FeI<sub>2</sub> (P-3m1) by rev-vdW-DF2 (remark: in its own antiferromagnetic order) => magnetic moment per atom 0.00 μB per atom
NiWO4 (P2/c) by PBE+D3 (remark: in its own antiferromagnetic order) => magnetic moment per atom 0.00 μB per atom
CrSc<sub>3</sub>O<sub>6</sub> (R-3) by r²SCAN+rVV10 (remark: in its own antiferromagnetic order) => magnetic moment per atom 0.00 μB per atom
B2 CoHf (Pm-3m) by optB86b-vdW => magnetic moment per atom 0.00 μB per atom
C14 Laves phase Fe<sub>2</sub>Nb (P6<sub>3</sub>/mmc) by HSE => magnetic moment per atom 1.65 μB per atom
Pt<sub>2</sub>B (P6<sub>3</sub>/mmc) by RPBE => magnetic moment per atom 0.00 μB per atom
rock-salt CoO (Fm-3m) by PBE+U (remark: in its own antiferromagnetic order) => magnetic moment per atom 0.00 μB per atom
B2 RhHo by vdW-DF-cx (remark: 4f moments left out) => magnetic moment per atom 0.00 μB per atom
D022 Pd<sub>3</sub>Ta by optB86b-vdW => magnetic moment per atom 0.00 μB per atom
Ni<sub>3</sub>Ta (P2<sub>1</sub>/m) by vdW-DF-cx => magnetic moment per atom 0.00 μB per atom
hexagonal MnLuO<sub>3</sub> (P6<sub>3</sub>cm) by vdW-DF-cx => magnetic moment per atom 0.27 μB per atom
cubic perovskite IrBaO<sub>3</sub> by r²SCAN+rVV10 (remark: in its own antiferromagnetic order) => magnetic moment per atom 0.00 μB per atom [observed: IrBaO3 (9R, C2/m): saturation moment per atom 0.006 μB (single crystal, weak ferromagnetism, approximate, below Tc)]